DFT results

Calculations on AlGa3Sb4 in P-43m with r²SCAN yield a calculated band gap of 0.77 eV.

With HSE06, we obtain for a sheet of SnS (+1.6% uniaxial strain along a shortest lattice vector) (remark: doubtful: the k-points may have missed a band edge, or a crossing of bands) a calculated band gap of 1.85 eV.